According to HISS, the point defect Ru_In in indium(III) phosphide (InP) (μ_tot(q = 0) = 1 μB, μ_tot(q = -1) = 2 μB) has a configuration-coordinate difference ΔQ between the q = 0 and q = -1 equilibrium geometries of 2.63 amu^½ Å and a largest atomic displacement between the 0 and -1 charge states of 0.14 angstrom. At the r2SCAN ΔSCF on r2SCAN+rVV10 geometries level, a surface Cu atom (bonded to 8 Cu, and to Br of the adsorbate; level with the adsorbate-free surface's top heavy atom; one of 4 alike) beside reacted HBr (split into Br (on Cu) and H (on Cu)) on pristine Cu(100) (coverage = 0.99/nm2) (remark: other products may be lower) shows a Cu 2p3/2 binding energy (referenced to the Fermi level, calibrated to one measured line) of 932.54 eV, an EB(Cu 2p3/2) − EB(substrate Cu 2p3/2) of -0.26 eV, a Cu 2p3/2 CLS in the initial-state approximation, relative to the substrate peak of -0.56 eV and a Cu 2p3/2 final-state shift vs. the substrate line of 0.30 eV. At the r2SCAN + one-dimensional multiphonon theory with HSE06 coupling level, the point defect Co_La in A-type lanthanum(III) oxide (μ_tot(q = -2) = 2 μB, μ_tot(q = -3) = 1 μB) (remark: it has rearranged away from the named sites; a real capture probably passes through an excited state; other routes probably dominate; such values missed their lab check badly, and real capture can be far faster) shows an electron capture cross-section σn at 300 K via direct multiphonon emission, defect charge q = -2 before capture of 2.5e-22 cm². At the hybrid DFT (HSE06) level, In on C's site in C (space group Fd-3m) (net spin 1 μB at charge 0 and 0 μB at charge -1) (remark: such values missed their lab check) shows a structural relaxation energy of the q = 0 state from the atomic positions of the q = -1 state of 0.17 eV, a Huang–Rhys factor S for relaxation in charge state 0 from the geometry of charge state -1 of 2.3, a ħω_eff, charge state q = 0, along the 0/-1 configuration coordinate of 76 meV, a structural relaxation energy of the q = -1 state from the atomic positions of the q = 0 state of 0.18 eV, a Huang–Rhys factor S for relaxation in charge state -1 from the geometry of charge state 0 of 2.3 and a ħω_eff, charge state q = -1, along the 0/-1 configuration coordinate of 82 meV.